With DFT-LDA, we obtain for manganese substituting for iridium (MnIr) in monoclinic Y2IrSi2 (C2/m, No. 12) (1/6 substitution) a density of states within about 0.4 eV of the Fermi level of 0.622 states/eV per atom. Calculations on a neutral aluminum vacancy (VAl) (site 1 of 3) in orthorhombic PtAgCuAl3 (Pmm2, No. 25) (24-atom supercell) with r²SCAN yield a density of states within about 0.4 eV of the Fermi level of 0.373 states/eV per atom. Calculations on a neutral S-on-Pt antisite (site 1 of 5) in Pt5S5Se4Te (P3m1) (45-atom cell) with DFT-LDA yield a density of states within about 0.4 eV of the Fermi level of 0.265 states/eV per atom. Calculations on Ca substituting for Cu in PtCu3 (Pm-3m) (1 in 24) with r²SCAN+SOC yield a density of states within about 0.4 eV of the Fermi level of 0.371 states/eV per atom. With r²SCAN+D3(BJ)-ATM, we obtain for a neutral hydrogen interstitial (H_i) in monoclinic Sc3SiSe2 (C2/c, No. 15) (36-atom supercell) a density of states within about 0.4 eV of the Fermi level of 0.323 states/eV per atom. With HSE, we obtain for rhombohedral Ge14SbSe20 (R-3, No. 148) a density of states within about 0.4 eV of the Fermi level of 0.374 states/eV per atom. Calculations on a neutral oxygen vacancy (Vac_O) (next to 2 Ta and 1 V) in tetragonal VTaO4 (I4_1md, No. 109) (36-atom supercell) with GGA-PBEsol yield a density of states within about 0.4 eV of the Fermi level of 0.363 states/eV per atom, a spin polarisation near the Fermi level of 82.18 %, a net spin moment of the cell of 14 μB and a largest spin moment on one atom of 1.713 μB. Calculations on Ir substituting for Sn in D019 Ti3Sn (P63/mmc) (1 in 6) with r²SCAN yield a density of states within about 0.4 eV of the Fermi level of 1.108 states/eV per atom. Calculations on a neutral copper vacancy (VCu) (site 4 of 5) in orthorhombic ScZrCu10 (Pmmm, No. 47) (24-atom supercell) with optPBE-vdW yield a density of states within about 0.4 eV of the Fermi level of 0.680 states/eV per atom. With HSEsol, we obtain for Sc8P3S4 (C2/m) a density of states within about 0.4 eV of the Fermi level of 0.319 states/eV per atom. With r²SCAN+rVV10, we obtain for lead substituting for aluminum (PbAl) in rhombohedral TiNb2Ru4Al (R-3m, No. 166) (1/4 substitution) a density of states within about 0.4 eV of the Fermi level of 0.678 states/eV per atom. Calculations on tetragonal MoRu2Si (P4/mmm, No. 123) with HSE yield a density of states within about 0.4 eV of the Fermi level of 0.418 states/eV per atom. Calculations on YScAg4 (P4/mmm) with GGA-PBEsol yield a density of states within about 0.4 eV of the Fermi level of 0.426 states/eV per atom. With r²SCAN, we obtain for a neutral selenium vacancy (VSe) (site 2 of 2) in orthorhombic Y4AsSe3 (Cmmm, No. 65) (32-atom supercell) a density of states within about 0.4 eV of the Fermi level of 0.435 states/eV per atom. Calculations on tetragonal Ba2MgAg3Sn4 (P-4m2, No. 115) with r²SCAN+SOC yield a density of states within about 0.4 eV of the Fermi level of 0.404 states/eV per atom. With PBEsol+SOC, we obtain for MgAgAs-type ErNiSb a density of states within about 0.4 eV of the Fermi level of 1.947 states/eV per atom, a largest spin moment on one atom of 2.493 μB and a largest orbital moment on one atom, in size of 3.246 μB.